Calculated properties

According to DFT-r2SCAN, a (20-1)-oriented surface of Al<sub>2</sub>Fe<sub>8</sub>Ge (C2/m) has a specific surface energy of 1.88 J m⁻².
At the an optimally tuned hybrid (PBE-based) level, NaGe<sub>2</sub>N<sub>3</sub> (Cmc2<sub>1</sub>) shows a tuned percentage of short-range HF exchange of 23.9 % and a spread Ω of the Wannier function used in the optimal tuning of 1.45 Å².
According to DFT-r2SCAN, AlCuSiSe<sub>4</sub> (I-4) has a shear modulus of elasticity of 27 GPa and a modulus of elasticity in tension of 67 GPa.
According to Boltzmann equation in r²SCAN, with Y's mass set to 227, IrY<sub>6</sub>O<sub>12</sub> (R-3) (temperature: 300, mass of: Y, mass: 227.0) (remark: without scattering by spins) has a κ<sub>l</sub>,b (300 K, BTE, r2SCAN, mass substitution on one element) of 4.21 W/m-K and a phonon thermal conductivity in the c direction at 300 K from the BTE with r2SCAN force constants and one element assigned a different mass of 5.12 W/m-K.
At the DFT-HSE06 level, Ca2Pd3O8 (C2/m) shows a calculated E<sub>g</sub>^dir of 2.99 eV and a calculated band gap with SOC of 2.85 eV.
According to DFT-r2SCAN, a (010)-oriented surface of orthorhombic perovskite barium titanate has an ionisation energy of 6.09 eV.
According to DFT-r2SCAN, ZnCoSc<sub>2</sub> (Fm-3m) has a ρ of 5.19 g/cc, an energy relative to competing phases of 48 meV atom⁻¹, a cohesive energy (E<sub>coh</sub>) of 3.89 eV/atom and a DOS(E<sub>F</sub>) of 0.53 per eV per atom.
At the HSEsol, of the electrons alone, at long wavelengths level, Rb2CuTaS4 (Fddd) shows an optical anisotropy Δn of 0.299 and a refractive index (RI) of 1.955.